compound & space group & case & functional & result \\
\hline
BaKP & #216 & - & PBEsol & median energy of the optical transitions 3.449 eV \\
MnTa3B4 & Pmm2 & on the lattice of TiTa3B4 & r2SCAN & density of states within about 0.2 eV of the Fermi level 0.266 states/eV per atom; spin polarisation near the Fermi level 30.98 %; largest spin moment on one atom 2.924 μB \\
Ba4Zn6TlSiSn8 & #121 & - & HSE06 & energy of formation -0.4 eV per atom \\
PbAu2Ag & #36 & - & HSE06 & energy of formation 0.0 eV per atom \\
Bi2Hf6P & #189 & - & MACE-MPA-0 (machine-learned potential) & energy of formation -0.5 eV per atom \\
Pt2NbSSe5 & #156 & at 3 GPa & rev-vdW-DF2 & volume 20 Å³ per atom \\
LaLiS2 & #166 & - & PBEsol & theoretical smallest direct gap 2.605 eV \\
Ga2BPAs2 & #44 & - & evGW0@r2SCAN & theoretical smallest direct gap 1.397 eV \\